Calculated properties

LiAlO2 (P41212) was studied in PW91, where its theoretical band-gap energy equals 4.57 eV.